monolayer MgAl2S4 stacked on monolayer ZrS3 by r2SCAN+rVV10 with HSE06 band edges => conduction band offset ΔE_c (positive if lower in ZrS3) 1.685 eV
Mo0.25W0.75S2 on WTe2 by r2SCAN+rVV10 with HSE06 band edges => conduction band offset ΔE_c (positive if lower in WTe2) -0.280 eV
monolayer MgAl2S4 stacked on monolayer HfNBr by r2SCAN+rVV10 with HSE06 band edges => conduction band offset ΔE_c (positive if lower in HfNBr) 1.098 eV
PtSeTe on In2Se3-oct by r2SCAN+rVV10 with HSE06 band edges (remark: unreliable, as it has next to no gap) => conduction band offset ΔE_c (positive if lower in In2Se3-oct) 1.311 eV
monolayer MoxW1−xSe2 (x = 0.5) stacked on monolayer CdI2 by r2SCAN+rVV10 with HSE06 band edges => conduction band offset ΔE_c (positive if lower in CdI2) -0.124 eV
Mo0.25W0.75Te2 on MoSTe by r2SCAN+rVV10 with HSE06 band edges => conduction band offset ΔE_c (positive if lower in MoSTe) -0.319 eV
monolayer PtSSe stacked on monolayer WTeS by r2SCAN+rVV10 with HSE06 band edges => conduction band offset ΔE_c (positive if lower in WTeS) 0.432 eV
GaS on ZrSSe by r2SCAN+rVV10 with HSE06 band edges => conduction band offset ΔE_c (positive if lower in ZrSSe) 1.406 eV
monolayer Sb2Te3 stacked on monolayer ZrSe3 by r2SCAN+rVV10 with HSE06 band edges => conduction band offset ΔE_c (positive if lower in ZrSe3) 0.052 eV
WSi2N4 on PtS2 by r2SCAN+rVV10 with HSE06 band edges => conduction band offset ΔE_c (positive if lower in PtS2) 1.306 eV
monolayer ZrSSe stacked on monolayer PtTe2 by r2SCAN+rVV10 with HSE06 band edges (remark: unreliable, as it has next to no gap) => conduction band offset ΔE_c (positive if lower in PtTe2) -0.673 eV
ZnPS3 on WSe2 by r2SCAN+rVV10 with HSE06 band edges => conduction band offset ΔE_c (positive if lower in WSe2) 0.179 eV
SnS on WTeS by r2SCAN+rVV10 with HSE06 band edges => conduction band offset ΔE_c (positive if lower in WTeS) 1.281 eV
ZrSe2 on SnS2 by r2SCAN+rVV10 with HSE06 band edges => conduction band offset ΔE_c (positive if lower in SnS2) -0.003 eV
monolayer GeI2 stacked on monolayer PdS2 by r2SCAN+rVV10 with HSE06 band edges => conduction band offset ΔE_c (positive if lower in PdS2) 0.371 eV
Mo0.25W0.75Se2 on ZrS2 by r2SCAN+rVV10 with HSE06 band edges => conduction band offset ΔE_c (positive if lower in ZrS2) 1.339 eV
monolayer MoTeS stacked on monolayer phosphorene by r2SCAN+rVV10 with HSE06 band edges => conduction band offset ΔE_c (positive if lower in phosphorene) -0.871 eV
monolayer SnSe2 stacked on monolayer WTe2 by r2SCAN+rVV10 with HSE06 band edges (remark: unreliable, as it has next to no gap) => conduction band offset ΔE_c (positive if lower in WTe2) -1.146 eV
monolayer ZrS3 stacked on monolayer HfNBr by r2SCAN+rVV10 with HSE06 band edges => conduction band offset ΔE_c (positive if lower in HfNBr) -0.593 eV
SnSe2 on Mo0.25W0.75Te2 by r2SCAN+rVV10 with HSE06 band edges (remark: unreliable, as it has next to no gap) => conduction band offset ΔE_c (positive if lower in Mo0.25W0.75Te2) -1.078 eV
monolayer WTe2 stacked on monolayer MoTeS by r2SCAN+rVV10 with HSE06 band edges (remark: unreliable, as it has next to no gap) => conduction band offset ΔE_c (positive if lower in MoTeS) 1.005 eV
monolayer MoTeS stacked on monolayer SnSe2 by r2SCAN+rVV10 with HSE06 band edges => conduction band offset ΔE_c (positive if lower in SnSe2) 0.313 eV
monolayer HfNCl stacked on monolayer MoxW1−xTe2 (x = 0.5) by r2SCAN+rVV10 with HSE06 band edges => conduction band offset ΔE_c (positive if lower in Mo0.5W0.5Te2) -0.539 eV
monolayer MoSeTe stacked on monolayer MoxW1−xS2 (x = 0.5) by r2SCAN+rVV10 with HSE06 band edges => conduction band offset ΔE_c (positive if lower in Mo0.5W0.5S2) 0.555 eV